First-principles data

YLaCs$_2$O$_4$ (space group P2/m); revTPSS; volume per atom: 19.8 Å³ per atom
RhIrZrMg (space group P$\bar{4}$2m); MS-PBEl (remark: doubtful: it includes the strain energy of another functional's geometry); formation energy from the elements: -0.75 eV/atom
ordered GeSe$_{0.25}$Te$_{0.75}$ (space group Cm), biaxial ε$_∥$ = -2.4%, (001) plane; SG4; E$_{strained}$ − E$_{unstrained}$: 5.433 meV per atom; average in-plane normal stress (+ tensile, − compressive): -1.694 GPa
FeKF$_6$ (space group R$\bar{3}$); r²SCAN; C44: 8.88 GPa; largest atomic spin magnetic moment: 2.506 μ_B; polycrystalline Poisson's ratio ν (Hill average): 0.267; polycrystalline longitudinal sound velocity: 3.506 km s⁻¹; transverse wave speed c$_T$ in a polycrystalline solid: 1.978 km s⁻¹; elastic Debye temperature θ$_D$: 276.0 K